Simulation summary

Formula; System; Theory; Remark; Contribution of sulfur 3p atomic orbitals to the molecular orbital holding the excess electron in the dissociated anion [%]; Contribution of hydrogen 1s atomic orbitals to the molecular orbital holding the excess electron in the dissociated anion [%]; Spatial extent (rms radius) of the excess-electron orbital in the fragmented anion [Å]
gaseous SiH3(SMe); name: (methanethiolato)silane; ωB97M-V//ωB97X-D3(BJ); the ion is at best metastable; 88; 10; 1.6
gaseous InH3(SMe2); name: (dimethyl sulfide)trihydridoindium; ωB97M-V//ωB97X-D3(BJ); -; 84; 13; 1.8